Simulation summary

CaH2O2, sheet / DFT (PBE) / valence band maximum below the vacuum level: 4.9 eV